Compound & Space group & Method & Root-mean-square displacement of Ba along one axis at 0 K [Å] & Root-mean-square displacement of Tl along one axis at 0 K [Å] & Root-mean-square displacement of Br along one axis at 0 K [Å] \\
\hline
Ba$_3$BrTl & #11 & r2SCAN+rVV10 & 0.048 & 0.044 & 0.054 \\